DFT results

compound  space group  system  functional  result
monoclinic ordered Sn0.25Ge0.75O2  #3  -  HSE06@PBE  computed width of the largest electronic gap close to E_F 3.482 eV; computed energy of the lowest unoccupied state relative to the highest occupied state 3.482 eV
orthorhombic ordered Mg0.6Zn0.4O(001) surface  #71  15.1 Å slab  r2SCAN  ionization energy 5.94 eV